DFT results

We ran PBEsol on the (101̄0) surface of trigonal Al₆As₅Sb in P31m (12.2 Å film) and found that its surface energy per unit area is 0.7 J m-2.

We ran WC on the (110) surface of TaC in F-43m (5.1 Å film) (remark: doubtful: it includes the strain energy of another functional's geometry) and found that its surface energy per unit area is 2.5 J m-2. When TaC (phase not stated) is measured, the mean surface energy is 1.29 J/m² (1373 K).

When the (010) surface of orthorhombic Fe₄Ni in Fmmm (6.0 Å film) is calculated with PBEsol (remark: doubtful: it includes the strain energy of another functional's geometry), the surface energy per unit area is 3.0 J m-2.

We ran PBE on the (112̄0) surface of rhombohedral Ge₂PbSi in R3m (8.3 Å film) (remark: doubtful: it includes the strain energy of another functional's geometry) and found that its surface energy per unit area is 0.5 J m-2.

When the (001) surface of tetragonal magnesium tantalate in P4₂/mnm (9.3 Å film) is calculated with PET-MAD-S 1.6 (machine-learned potential), the surface energy per unit area is 2.2 J m-2.

When the (112̄0) surface of trigonal CoCuNi in P3m1 (6.2 Å film) is calculated with EAM (force field), the surface energy per unit area is 2.0 J m-2.

When the (0001) surface of rhombohedral gallium(III) phosphide in R3̄m (19.3 Å film) is calculated with LDA (remark: doubtful: it includes the strain energy of another functional's geometry), the surface energy per unit area is 1.7 J m-2. As measured, GaP (F-43m) has a surface energy of 2 J/m² (single crystal, (111) face, indentation bend fracture).

When the (001) surface of cubic BrSW in F4̄3m (5.0 Å film) is calculated with PET-OMat-S (machine-learned potential), the surface energy per unit area is 0.2 J m-2.

We ran WC on the (100) surface of InBi in P4/nmm (14.9 Å film) (remark: doubtful: it includes the strain energy of another functional's geometry) and found that its surface energy per unit area is 0.5 J m-2.

We ran PBE on the (110) surface of orthorhombic GeO₄Si in C222₁ (15.2 Å film) and found that its surface energy per unit area is 0.9 J m-2.

When the (110) surface of rock-salt calcium selenide in Fm3̄m (4.2 Å film) is calculated with PBEsol, the surface energy per unit area is 0.7 J m-2.

When the (001) surface of tetragonal AgLi₂Sn₂ in I4₁/amd (5.0 Å film) is calculated with WC (remark: doubtful: it includes the strain energy of another functional's geometry), the surface energy per unit area is 1.0 J m-2.